Relaxed structures from a DFT study of the reaction HCOOH* → HCO* + OH* on Ir(111) precovered with 2.9 CH2CHCH2 per nm²

They can include metastable forms and reference structures, such as a clean host or a free molecule. Learned potentials proposed many of the starting structures, and made any amorphous part.

A slab (C9H15Ir96), relaxed in rev-vdW-DF2 with the first 64 atoms held:
120
Lattice="10.9144 0 0 -5.4572 9.4522 0 0 0 27.5" pbc="T T F"
Ir 1.364 0.788 6
Ir 4.093 0.788 6
Ir 6.822 0.788 6
Ir 9.55 0.788 6
Ir 0 3.151 6
Ir 2.729 3.151 6
Ir 5.457 3.151 6
Ir 8.186 3.151 6
Ir -1.364 5.514 6
Ir 1.364 5.514 6
Ir 4.093 5.514 6
Ir 6.822 5.514 6
Ir -2.729 7.877 6
Ir 0 7.877 6
Ir 2.729 7.877 6
Ir 5.457 7.877 6
Ir 0 0 8.228
Ir 2.729 0 8.228
Ir 5.457 0 8.228
Ir 8.186 0 8.228
Ir -1.364 2.363 8.228
Ir 1.364 2.363 8.228
Ir 4.093 2.363 8.228
Ir 6.822 2.363 8.228
Ir -2.729 4.726 8.228
Ir 0 4.726 8.228
Ir 2.729 4.726 8.228
Ir 5.457 4.726 8.228
Ir -4.093 7.089 8.228
Ir -1.364 7.089 8.228
Ir 1.364 7.089 8.228
Ir 4.093 7.089 8.228
Ir 0 1.575 10.456
Ir 2.729 1.575 10.456
Ir 5.457 1.575 10.456
Ir 8.186 1.575 10.456
Ir -1.364 3.938 10.456
Ir 1.364 3.938 10.456
Ir 4.093 3.938 10.456
Ir 6.822 3.938 10.456
Ir -2.729 6.301 10.456
Ir 0 6.301 10.456
Ir 2.729 6.301 10.456
Ir 5.457 6.301 10.456
Ir -4.093 8.665 10.456
Ir -1.364 8.665 10.456
Ir 1.364 8.665 10.456
Ir 4.093 8.665 10.456
Ir 1.364 0.788 12.684
Ir 4.093 0.788 12.684
Ir 6.822 0.788 12.684
Ir 9.55 0.788 12.684
Ir 0 3.151 12.684
Ir 2.729 3.151 12.684
Ir 5.457 3.151 12.684
Ir 8.186 3.151 12.684
Ir -1.364 5.514 12.684
Ir 1.364 5.514 12.684
Ir 4.093 5.514 12.684
Ir 6.822 5.514 12.684
Ir -2.729 7.877 12.684
Ir 0 7.877 12.684
Ir 2.729 7.877 12.684
Ir 5.457 7.877 12.684
Ir 8.196 0.006 14.916
Ir 1.373 2.36 14.891
Ir 4.111 2.356 14.894
Ir 6.828 2.354 14.921
Ir 9.54 2.351 14.895
Ir -2.731 4.733 14.936
Ir 0 4.734 14.879
Ir 2.741 4.742 14.903
Ir 5.471 4.717 14.886
Ir -4.086 7.084 14.892
Ir -1.367 7.096 14.928
Ir 1.382 7.105 14.894
Ir 4.094 7.095 14.925
Ir -2.718 9.444 14.895
Ir 5.447 9.428 14.936
Ir -0.002 9.447 14.95
Ir -1.296 3.941 17.044
Ir 4.09 3.946 17.043
Ir 0.038 1.592 17.063
Ir 2.723 1.592 17.056
Ir 8.241 1.605 17.142
Ir 1.375 3.935 17.07
Ir 0.045 6.275 17.055
Ir 5.494 6.259 17.051
Ir -4.091 8.675 17.056
Ir 1.371 8.679 17.054
Ir 5.425 1.599 17.156
Ir 6.816 3.923 17.183
Ir -2.712 6.266 17.185
Ir 2.743 6.277 17.166
Ir -1.328 8.667 17.187
Ir 4.126 8.655 17.272
C 5.633 2.162 19.204
C 8.102 2.221 19.183
C 6.847 3.029 19.169
C -2.666 6.367 19.327
C 2.882 6.597 19.266
C -2.581 7.801 19.279
C 3.132 8.045 19.281
C -1.369 8.568 19.331
H -3.522 8.368 19.375
C 4.426 8.63 19.408
H 8.991 2.793 19.491
H 2.26 8.691 19.457
H 4.73 2.677 19.562
H 3.976 0.132 19.718
H -1.779 5.848 19.711
H 3.713 6.001 19.666
H 7.305 5.967 19.712
H 1.925 6.311 19.721
H -0.486 8.041 19.712
H 5.241 7.961 19.703
H 9.973 0.196 19.793
H 5.789 1.226 19.767
H 8.023 1.304 19.794
H 6.828 3.914 19.828
